Computed values

When RuO4 adsorbed on a full inhibitor layer of HCOOH (bound by HCOOH + OH* → CHO2* + H2O; 1.4 per nm²), less one molecule per cell, on methylated amorphous SiO2 with 2.8 × 10¹⁴ Si-CH3/cm² and 1.4 × 10¹⁴ OH/cm² (SiOCH model) (1.45 nm² supercell) is calculated with transition-state theory on r2SCAN+rVV10 (remark: not checked against measurements; one patch of a glass that a learned potential made; the slab may have a lower form; with estimated vibrations), the activation energy for molecular desorption from the Arrhenius equation at 250 °C is 0.46 eV, the log10 of the pre-exponential factor for molecular desorption in s⁻¹ at 250 °C is 15.4, the log10 of the molecular desorption rate constant in s⁻¹ at 150 °C is 9.9, the log10 of the molecular desorption rate constant in s⁻¹ at 250 °C is 10.9 and the log10 of the molecular desorption rate constant in s⁻¹ at 350 °C is 11.6.